Task: estimate the HSE06 + one-dimensional multiphonon theory result for substitutional lutetium on the hafnium site in m-hafnium oxide (μ_tot(q = 0) = 1 μB, μ_tot(q = -1) = 0 μB) (remark: the same atoms are lower as another defect; the host also self-traps holes; from an extrapolated curve; near or past the s-wave limit, so it only shows fast capture; such values missed their lab check badly, and real capture can be far faster).
Answer: direct multiphonon capture cross-section at 300 K (hole capture at charge -1) 2.7e-13 cm², direct multiphonon capture cross-section at 150 K (hole capture at charge -1) 3e-13 cm², direct multiphonon capture cross-section at 450 K (hole capture at charge -1) 2.5e-13 cm², direct multiphonon capture coefficient at 300 K (hole capture at charge -1) 1.8e-06 cm³/s and activation energy of the capture cross-section near 300 K (hole capture at charge -1) 0.00 eV

Task: estimate the r2SCAN + one-dimensional multiphonon theory with HSE06 coupling result for substitutional silicon on the nitrogen site in gallium nitride (total magnetization (μB): 1 for q = +4, 0 for q = +3, metastable minimum for q = +4) (remark: it has rearranged away from the named sites; one charge is never the lowest (negative U); the same atoms are lower as another defect; an unsure charge correction; the repulsion is overstated; such values missed their lab check badly, and real capture can be far faster).
Answer: direct multiphonon capture cross-section at 300 K (hole capture at charge +3) 1.9e-22 cm²